First-principles data

formula; case; functional; remark; s-orbital spin population in the atom's PAW sphere [electrons]; atomic p spin population (PAW sphere) [electrons]; atomic d spin population ρ_d within the PAW radius [electrons]
amorphous InGaZnO4; "In atom (neighbours O at 2.08, 2.10, 2.13, 2.23 and 2.27 Å; nearest metal Ga at 3.04 Å; 2.17 Å from the defect) at an O vacancy (charge +1; the missing O was bonded to 3 In and 1 Zn; nearest metals Zn at 1.8 Å, In at 2.2 Å, In at 2.4 Å, In at 2.5 Å and Zn at 3.0 Å)"; LAK on r2SCAN geometries; "a learned potential made the glass; this form is never the stable one in HSE06"; 0.020; 0.031; 0.014